DFT results

At the MS2 level, ordered TiTa0.5Nb0.5Si4 [Pm, monoclinic] (remark: doubtful: it includes the strain energy of another functional's geometry) shows a mixing energy relative to TiNbSi4 and TiTaSi4 in the P21/m structure of -0.343 meV per atom.